r2SCAN gives HfCrP [Pnma] a DOS at E_F with SOC of 0.25 per eV per atom and a cohesive energy with SOC of 5.25 eV atom⁻¹.
r²SCAN+rVV10 gives Nb3Te4 [P63/m] a DOS at E_F with SOC of 0.48 per eV per atom.
r²SCAN+rVV10 predicts that Y5Fe2Te2 [Cmcm] has a DOS at E_F with SOC of 0.40 per eV per atom.
r²SCAN+rVV10 gives Ti3Te4 [C2/m] a DOS at E_F with SOC of 0.47 per eV per atom.